Simulation summary

strained cells' levels (r2SCAN, without spin-orbit coupling) run on monoclinic BeGeAsP (Cc, #9) finished: valence-band deformation potential = 2.2 eV
r2SCAN+U run on orthorhombic VCa2O3 (Immm, #71) finished: largest local moment = 2.25 Bohr magnetons, net magnetization = 0.00 T, lowest energy among non-FM spin configurations, referenced to FM = -79 meV per magnetic atom
HSE06 run on MgSnP2 (I-42d) finished: κL along the highest-κL direction (BTE, HSE06, 300 K) = 22.43 W m-1 K-1
r²SCAN run on rhombohedral NbHfC2 (R-3m, #166) finished: net magnetization = 0.00 Bohr magnetons per atom
r²SCAN run on hexagonal Ni3MgSi2 (P6/mmm, #191) finished: mass density = 5.56 g/cm³, E_compound − E_competing phases = 34 meV/atom, cohesion energy = 4.63 eV per atom, N(EF) = 0.55 per eV per atom
r²SCAN run on orthorhombic Ag7Cs3 (Cmmm, #65) finished: volume per atom = 30.3 A^3/atom
Boltzmann equation in r2SCAN+U run on monoclinic VTi2O4 (C2/m, #12), temperature: 300 finished: r2SCAN+U average phonon linewidth-to-frequency ratio at 300 K = 0.9 %, proportion of κ_lat due to intermode phonon tunnelling at 300 K (Boltzmann transport, r²SCAN+U) = 1.34 %
r²SCAN run on monoclinic Cu3SrAs2 (C2/m, #12) finished: incompressibility = 67 GPa
r2SCAN+U run on orthorhombic Fe2Y2Ba4O11 (Pmc2_1, #26), species: O2, start: crystal finished: first-step weight loss due to O2 release = 0.5 %
r²SCAN run on (210)-oriented orthorhombic IrNbGe surface (Pnma, #62) finished: E_surf = 1.94 J/m^2
r²SCAN run on half-Heusler RuNbSb finished: LTC in the direction of easiest heat flow at 300 K from the phonon Boltzmann equation at the r2SCAN level = 23.48 W m-1 K-1, increase in κL from natural abundance to isotopically pure at 300 K in r2SCAN = 3.54 %
r²SCAN run on (20-23)-oriented trigonal Nb2Ta6Ti surface (P-3m1, #164) finished: E_surf = 2.52 J/m^2